Simulation summary

| Formula | Symmetry | Case | Theory | Remark | Result |
|---|---|---|---|---|---|
| defect chalcopyrite CdGa2Se4 | I-4 | Ag substituting for Cd, 1 in 5 | TPSS | doubtful | net magnetic moment of the simulation cell (spin only) 0.185 μ_B; largest atomic spin magnetic moment 0.027 μ_B |
| Al4B4N4SbAs3 | P-6m2 | - | PET-MAD-S 1.6+D3(BJ) (machine-learned potential) | - | atomic volume 16.4 Å³/atom |